Computed values

## monoclinic ordered Sr$_{0.5}$Ca$_{1.5}$Si$_{0.75}$Ge$_{0.25}$ (Pm, no. 6)
PET-OMat-S+D3(BJ) (machine-learned potential) results
formation energy from the elements: -0.53 eV/atom

## triclinic ordered CdSi$_{0.75}$Ge$_{0.25}$PAs (P1, no. 1)
SevenNet-l3i5 (machine-learned potential) results
formation energy from the elements: -0.16 eV/atom

## tetragonal AgIn$_{2}$PSe$_{2}$ (I$\bar{4}$m2, no. 119)
MACE-MPA-0 (machine-learned potential) results
formation energy from the elements: -0.35 eV/atom

## tetragonal Ti$_{2}$Ag$_{3}$AuGa$_{2}$ (P4mm, no. 99)
DFT (PBEsol) results
formation energy from the elements: -0.09 eV/atom

## tetragonal Ti$_{4}$Pt$_{3}$NiGe$_{4}$ (P$\bar{4}$m2, no. 115)
r²SCAN+rVV10 results
formation energy from the elements: -0.90 eV/atom

## tetragonal Nb$_{2}$VMo$_{5}$ (I4/mmm, no. 139)
PET-MAD-S 1.6 (machine-learned potential) results
formation energy from the elements: -0.07 eV/atom

## orthorhombic ordered Ta$_{0.125}$Nb$_{0.875}$P (Cmm2, no. 35)
HSE06 hybrid DFT results
formation energy from the elements: -1.18 eV/atom

## Ga6N5P (R3)
PET-OMat-S+D3(BJ) (machine-learned potential) results
formation energy from the elements: -0.45 eV/atom

## tetragonal BaYPt$_{2}$ (P4/mmm, no. 123)
HSE06 hybrid DFT results
remark: doubtful: it includes the strain energy of another functional's geometry
formation energy from the elements: -1.07 eV/atom

## orthorhombic ordered GaP$_{0.2}$As$_{0.6}$Sb$_{0.2}$ (Imm2, no. 44)
SevenNet-0 (machine-learned potential) results
formation energy from the elements: -0.30 eV/atom

## monoclinic ordered GaTe$_{0.625}$Se$_{0.125}$S$_{0.25}$ (Pm, no. 6)
rev-vdW-DF2 results
formation energy from the elements: -0.43 eV/atom

## monoclinic Ge$_{5}$Si$_{2}$C$_{9}$ (Pm, no. 6)
vdW-DF results
remark: doubtful: it includes the strain energy of another functional's geometry
formation energy from the elements: 0.84 eV/atom

## Sr2CaPbSe4 (P2/m)
r2SCAN meta-GGA results
formation energy from the elements: -1.92 eV/atom

## orthorhombic SrMg$_{6}$La$_{5}$ (Immm, no. 71)
HSE06 hybrid DFT results
remark: doubtful: it includes the strain energy of another functional's geometry
formation energy from the elements: -0.14 eV/atom

## rhombohedral BaPbI (R$\bar{3}$m, no. 166), two-dimensional structure, 1-layer slab
SevenNet-l3i5+D3(BJ) (machine-learned potential) results
formation energy from the elements: -1.19 eV/atom

## monoclinic HfAu$_{4}$Hg (C2/m, no. 12)
HSE06 hybrid DFT results
formation energy from the elements: -0.29 eV/atom

## hexagonal TiAuAl (P$\bar{6}$m2, no. 187)
MS-B86bl results
remark: doubtful: it includes the strain energy of another functional's geometry
formation energy from the elements: -0.56 eV/atom

## monoclinic Ni$_{2}$CuTe$_{4}$S$_{2}$ (Cm, no. 8)
r²SCAN+rVV10 results
remark: doubtful: it includes the strain energy of another functional's geometry
formation energy from the elements: -0.19 eV/atom

## tetragonal LaRuIrGa$_{2}$ (I$\bar{4}$m2, no. 119)
r2SCAN meta-GGA results
remark: doubtful: it includes the strain energy of another functional's geometry
formation energy from the elements: -0.69 eV/atom

## Ti4GaN2 (Cmcm)
DFT (PBEsol) results
formation energy from the elements: -1.38 eV/atom

## orthorhombic Sb$_{2}$S$_{3}$, two-dimensional structure, 1-layer slab
r²SCAN+rVV10 results
remark: doubtful: it includes the strain energy of another functional's geometry
formation energy from the elements: -0.26 eV/atom

## orthorhombic MgTe$_{2}$ (Pnnm, no. 58)
DFT (PBEsol) results
formation energy from the elements: -0.53 eV/atom

## CaCu4Zn4 (I4/m)
PBEsol+D3(BJ) results
remark: doubtful: it includes the strain energy of another functional's geometry
formation energy from the elements: -0.01 eV/atom

## hexagonal In$_{7}$Ag (P$\bar{6}$m2, no. 187)
DFT (PBEsol) results
formation energy from the elements: 0.05 eV/atom

## monoclinic ordered Ga$_{0.25}$Al$_{0.75}$As$_{0.25}$P$_{0.25}$Sb$_{0.5}$ (Cm, no. 8)
r2SCAN meta-GGA results
formation energy from the elements: -0.40 eV/atom

## monoclinic Pt$_{3}$SSe$_{3}$Te$_{2}$ (Cm, no. 8)
r2SCAN meta-GGA results
remark: doubtful: it includes the strain energy of another functional's geometry
formation energy from the elements: -0.40 eV/atom

## rhombohedral VMo$_{2}$C$_{2}$ (R$\bar{3}$m, no. 166)
r2SCAN meta-GGA results
formation energy from the elements: -0.30 eV/atom

## Ca3Mg4 (P63/m)
MACE-MPA-0 (machine-learned potential) results
formation energy from the elements: -0.03 eV/atom

## tetragonal Y5AuTe4 (I4/m)
r²SCAN+SOC results
remark: doubtful: it includes the strain energy of another functional's geometry
formation energy from the elements: -1.48 eV/atom

## trigonal Ta$_{2}$CSeTe (P3m1, no. 156)
MS-B86bl results
remark: doubtful: it includes the strain energy of another functional's geometry
formation energy from the elements: -0.63 eV/atom

## tetragonal Co$_{2}$ZnAl$_{3}$ (P4/mmm, no. 123)
N12 results
remark: doubtful: it includes the strain energy of another functional's geometry
formation energy from the elements: -0.43 eV/atom

## tetragonal Mg$_{6}$LaCu$_{2}$ (P4/mmm, no. 123)
HSE06 hybrid DFT results
remark: doubtful: it includes the strain energy of another functional's geometry
formation energy from the elements: -0.09 eV/atom